Calculations on Ti2TaB4 (Immm) with r²SCAN yield a single-crystal elastic constant C11 of 614 GPa, a single-crystal elastic constant C12 of 137 GPa, a single-crystal elastic constant C13 of 75.7 GPa, a single-crystal elastic constant C22 of 478 GPa, a single-crystal elastic constant C23 of 129 GPa and a single-crystal elastic constant C33 of 544 GPa.
Calculations on GeNF (No. 36) with r²SCAN+rVV10 (remark: elastically unstable) yield a single-crystal elastic constant C44 of 37.3 GPa, a single-crystal elastic constant C55 of 97.6 GPa and a single-crystal elastic constant C66 of -11.4 GPa.
Calculations on Ba2Ge5Si3O18 (No. 174) with r²SCAN yield a single-crystal elastic constant C11 of 197 GPa, a single-crystal elastic constant C12 of 71.5 GPa, a single-crystal elastic constant C13 of 89.0 GPa, a single-crystal elastic constant C33 of 245 GPa and a single-crystal elastic constant C44 of 56.5 GPa.
Calculations on C8H10FeN4O6S2 (P-1) with r²SCAN+rVV10 yield a single-crystal elastic constant C44 of 22.0 GPa, a single-crystal elastic constant C55 of 19.0 GPa, a single-crystal elastic constant C66 of 26.7 GPa, a single-crystal elastic constant C14 of -0.3 GPa, a single-crystal elastic constant C15 of -7.1 GPa and a single-crystal elastic constant C16 of -23.8 GPa.
Calculations on the rubidium antimonide RbSb (No. 19) with r²SCAN+rVV10 yield a single-crystal elastic constant C11 of 29.9 GPa, a single-crystal elastic constant C12 of 9.0 GPa, a single-crystal elastic constant C13 of 9.8 GPa, a single-crystal elastic constant C22 of 20.8 GPa, a single-crystal elastic constant C23 of 10.5 GPa and a single-crystal elastic constant C33 of 25.7 GPa.
Calculations on the vanadium selenide V5Se8 (No. 12) with r²SCAN yield a single-crystal elastic constant C44 of 50.7 GPa, a single-crystal elastic constant C55 of 39.8 GPa, a single-crystal elastic constant C66 of 41.2 GPa, a single-crystal elastic constant C15 of 1.2 GPa, a single-crystal elastic constant C25 of -5.4 GPa and a single-crystal elastic constant C35 of 5.8 GPa.
Calculations on the gold tin telluride AuSnTe (No. 31) with r²SCAN+rVV10 yield a single-crystal elastic constant C44 of 18.7 GPa, a single-crystal elastic constant C55 of 15.1 GPa and a single-crystal elastic constant C66 of 13.5 GPa.
Calculations on Sc6BS5 (No. 12) with r²SCAN yield a single-crystal elastic constant C11 of 191 GPa, a single-crystal elastic constant C12 of 50.6 GPa, a single-crystal elastic constant C13 of 63.2 GPa, a single-crystal elastic constant C22 of 191 GPa, a single-crystal elastic constant C23 of 62.2 GPa and a single-crystal elastic constant C33 of 180 GPa.
With r²SCAN, we obtain for the thulium silver germanide TmAgGe (No. 189) a single-crystal elastic constant C11 of 168 GPa, a single-crystal elastic constant C12 of 53.6 GPa, a single-crystal elastic constant C13 of 63.6 GPa, a single-crystal elastic constant C33 of 169 GPa and a single-crystal elastic constant C44 of 66.6 GPa.
With r²SCAN+rVV10, we obtain for C10H2F4 (P21/c) a single-crystal elastic constant C46 of 1.7 GPa.
With r²SCAN, we obtain for CuNiSbS4 (No. 74) a single-crystal elastic constant C44 of 58.9 GPa, a single-crystal elastic constant C55 of 54.3 GPa and a single-crystal elastic constant C66 of 29.7 GPa.
Calculations on intermetallic Zr2Cu3 (No. 129) with r²SCAN yield a single-crystal elastic constant C11 of 167 GPa, a single-crystal elastic constant C12 of 102 GPa, a single-crystal elastic constant C13 of 111 GPa, a single-crystal elastic constant C33 of 190 GPa, a single-crystal elastic constant C44 of 57.3 GPa and a single-crystal elastic constant C66 of 77.1 GPa.
Calculations on LaCo6Sn6 (P6/mmm) with r²SCAN yield a single-crystal elastic constant C11 of 181 GPa, a single-crystal elastic constant C12 of 76.3 GPa, a single-crystal elastic constant C13 of 48.7 GPa, a single-crystal elastic constant C33 of 271 GPa and a single-crystal elastic constant C44 of 56.7 GPa.
Calculations on intermetallic Co16Ni13 (No. 217) with r²SCAN yield a single-crystal elastic constant C11 of 338 GPa, a single-crystal elastic constant C12 of 146 GPa and a single-crystal elastic constant C44 of 46.7 GPa.
Calculations on La3Mg7Ga4 (C2/m) with r²SCAN yield a single-crystal elastic constant C11 of 112 GPa, a single-crystal elastic constant C12 of 24.8 GPa, a single-crystal elastic constant C13 of 16.6 GPa, a single-crystal elastic constant C22 of 101 GPa, a single-crystal elastic constant C23 of 43.9 GPa and a single-crystal elastic constant C33 of 81.2 GPa.
With r²SCAN, we obtain for caesium hydrogen sulfate (No. 14) a single-crystal elastic constant C44 of 10.3 GPa, a single-crystal elastic constant C55 of 7.4 GPa, a single-crystal elastic constant C66 of 6.8 GPa, a single-crystal elastic constant C15 of 0.8 GPa, a single-crystal elastic constant C25 of -1.6 GPa and a single-crystal elastic constant C35 of -3.9 GPa.